[r2SCAN meta-GGA] SrYPb4 [I-4m2]: density = 8.338 g/cm³, mean distance to the nearest neighbour = 3.153 Å, lattice constant a = 4.435 Å, lattice constant c = 20.36 Å, mean distance from the Pb site to its 3 nearest neighbours = 3.020 Å
[HSE06 hybrid DFT] Li2CdSnTe3Se [Cm]: density = 4.726 g/cm³, mean distance to the nearest neighbour = 2.636 Å, lattice constant a = 8.782 Å, lattice constant b = 8.945 Å, lattice constant c = 7.661 Å, β of the conventional cell = 124.4 °
[r2SCAN meta-GGA] rhombohedral MgZnAl4O8 [R3m, no. 160]: density = 4.122 g/cm³, mean distance to the nearest neighbour = 1.864 Å, lattice constant a = 5.687 Å, lattice constant c = 14.05 Å, mean distance from the Al site to its first shell of neighbours = 1.905 Å
[GGA-PBEsol] cubic Ba3La [Pm-3m, no. 221]: density = 4.768 g/cm³, mean distance to the nearest neighbour = 4.078 Å, lattice constant a = 5.768 Å, mean distance from the La site to its 12 nearest neighbours = 4.078 Å
[GGA-PBEsol] NbZrGe2As2 [P4mm]: density = 7.591 g/cm³, mean distance to the nearest neighbour = 2.677 Å, lattice constant a = 3.597 Å, lattice constant c = 8.103 Å, mean distance from the Nb site to its 9 nearest neighbours = 2.743 Å
[GGA-PBEsol] Ti3NbNi2 [P4/mmm]: density = 6.846 g/cm³, mean distance to the nearest neighbour = 2.624 Å, lattice constant a = 3.084 Å, lattice constant c = 9.024 Å, mean distance from the Ni site to its 14 nearest neighbours = 2.792 Å
[r2SCAN meta-GGA] tetragonal Hf2CuRh [P4/mmm, no. 123]: density = 12.81 g/cm³, mean distance to the nearest neighbour = 2.799 Å, lattice constant a = 3.227 Å, lattice constant c = 6.512 Å, mean distance from the Cu site to its 8 nearest neighbours = 2.794 Å
[r2SCAN meta-GGA] triclinic KRbGa2F6 [P1, no. 1]: density = 3.472 g/cm³, mean distance to the nearest neighbour = 2.004 Å, lattice constant a = 4.524 Å, lattice constant b = 6.538 Å, lattice constant c = 6.629 Å, mean distance from Rb to its 8 nearest neighbours = 2.883 Å
[r2SCAN meta-GGA] hexagonal SrPdGa [P-6m2, no. 187]: density = 5.925 g/cm³, mean distance to the nearest neighbour = 2.796 Å, lattice constant a = 4.337 Å, lattice constant c = 4.537 Å, mean distance from the Ga site to its 3 nearest neighbours = 2.504 Å
[r2SCAN meta-GGA] monoclinic Ta3NbN4O4 [Cm, no. 8]: density = 7.772 g/cm³, mean distance to the nearest neighbour = 1.943 Å, lattice constant a = 13.05 Å, lattice constant b = 3.858 Å, lattice constant c = 6.733 Å, β of the conventional cell = 107.7 °
[GGA-PBEsol] cubic ZrRuPdGa [F-43m, no. 216]: density = 9.814 g/cm³, mean distance to the nearest neighbour = 2.725 Å, lattice constant a = 6.294 Å, mean distance from the Pd site to its 8 nearest neighbours = 2.725 Å
[GGA-PBEsol] tetragonal TmBi2S4Br [P4/mmm, no. 123]: density = 6.546 g/cm³, mean distance to the nearest neighbour = 2.820 Å, lattice constant a = 4.566 Å, lattice constant c = 9.676 Å, mean distance from the S site to its 4 nearest neighbours = 2.742 Å
[GGA-PBEsol] orthorhombic CoPtFe [Imm2, no. 44]: density = 13.78 g/cm³, mean distance to the nearest neighbour = 2.552 Å, lattice constant a = 2.633 Å, lattice constant b = 3.569 Å, lattice constant c = 7.949 Å, mean distance from the Fe site to its 12 nearest neighbours = 2.599 Å
[r2SCAN meta-GGA] Ti2TaGe2Si4 [C222]: density = 6.707 g/cm³, mean distance to the nearest neighbour = 2.564 Å, lattice constant a = 4.805 Å, lattice constant b = 8.312 Å, lattice constant c = 6.624 Å, mean distance from the Ta site to its 10 nearest neighbours = 2.722 Å
[r2SCAN meta-GGA] rhombohedral Y2SbTe [R-3m, no. 166]: density = 5.969 g/cm³, mean distance to the nearest neighbour = 3.072 Å, lattice constant a = 4.376 Å, lattice constant c = 21.50 Å, mean distance from the Sb site to its 6 nearest neighbours = 3.045 Å
[r2SCAN meta-GGA] tetragonal Zr2Ga [I4/mcm, no. 140]: density = 6.857 g/cm³, mean distance to the nearest neighbour = 2.826 Å, lattice constant a = 6.701 Å, lattice constant c = 5.440 Å, mean distance from the Ga site to its 10 nearest neighbours = 2.847 Å [experiment: a = 6.712, c = 5.443 Å (CuAl2 type)]
[GGA-PBEsol] hexagonal Mo2Co3Ni [P-6m2, no. 187] (remark: doubtful): density = 9.798 g/cm³, mean distance to the nearest neighbour = 2.507 Å, lattice constant a = 2.620 Å, lattice constant c = 12.19 Å, mean distance from the Co site to its 12 nearest neighbours = 2.576 Å
[r2SCAN meta-GGA] tetragonal WPtRu [P4/nmm, no. 129]: density = 17.84 g/cm³, mean distance to the nearest neighbour = 2.664 Å, lattice constant a = 2.721 Å, lattice constant c = 12.07 Å, mean distance from the Ru site to its 12 nearest neighbours = 2.713 Å
[r2SCAN meta-GGA] cubic V6RhPd [Pm-3, no. 200]: density = 7.915 g/cm³, mean distance to the nearest neighbour = 2.438 Å, lattice constant a = 4.763 Å, mean distance from the Rh site to its 12 nearest neighbours = 2.659 Å
[HSE06 hybrid DFT] monoclinic TlNaCdO2 [C2/m, no. 12]: density = 6.705 g/cm³, mean distance to the nearest neighbour = 2.246 Å, lattice constant b = 3.547 Å, lattice constant c = 9.453 Å, β of the conventional cell = 120.6 °, mean distance from the Tl site to its 5 nearest neighbours = 2.842 Å
[r2SCAN meta-GGA] tetragonal SrMgTaPt2 [I-4m2, no. 119]: density = 10.52 g/cm³, mean distance to the nearest neighbour = 2.779 Å, lattice constant a = 4.414 Å, lattice constant c = 11.07 Å, mean distance from the Ta site to its 4 nearest neighbours = 2.624 Å
[r2SCAN meta-GGA] orthorhombic ZnCd4SSe4 [Imm2, no. 44]: density = 5.346 g/cm³, mean distance to the nearest neighbour = 2.571 Å, lattice constant a = 4.209 Å, lattice constant b = 4.233 Å, lattice constant c = 30.09 Å, mean distance from the Zn site to its 4 nearest neighbours = 2.445 Å
[r2SCAN meta-GGA] cubic Ag2O [Fm-3m, no. 225]: density = 8.302 g/cm³, mean distance to the nearest neighbour = 2.469 Å, lattice constant a = 5.702 Å, mean distance from the Ag site to its 4 nearest neighbours = 2.469 Å [experiment: Ag2O (Pn-3m): density 7.14 g/cm³ (298 K)]
[r2SCAN meta-GGA] orthorhombic GaY4N5 [Imm2, no. 44]: density = 4.918 g/cm³, mean distance to the nearest neighbour = 2.156 Å, lattice constant a = 3.637 Å, lattice constant b = 18.48 Å, lattice constant c = 4.977 Å, mean distance from the Y site to its 4 nearest neighbours = 2.263 Å